Compound, Case, Functional, Remark, "Core-level Al 2p3/2 binding energy (from the vacuum level of the adsorbate-free surface, calibrated to one measured line) [eV]"
pristine (0001) facet of α-phase Al2O3, "surface Al atom (bonded to 3 O, and to F of the adsorbate; 0.2 Å above the adsorbate-free surface's top heavy atom) beside intact adsorbed CHF3, θ = 0.73 nm⁻²", r2SCAN ΔSCF on r2SCAN+rVV10 geometries, "its lab check passed, but had no case like this; its calibration, in a metal, may not carry over", 79.04